Nb-substituted C54-TiSi2(131) (one Ti site, 0.6 Å below the Si/Ti-terminated surface), a < b < c setting by BEEF-vdW on rescaled rev-vdW-DF2 geometries (remark: the same calculation in rev-vdW-DF2 missed its lab check on pure metals) → ΔE_sub (Nb from Nb(s), Ti to Ti(s)) 0.08 eV, segregation energy E_seg with respect to the same type of site at a depth of 4.6 Å (negative if this site is favoured) 0.11 eV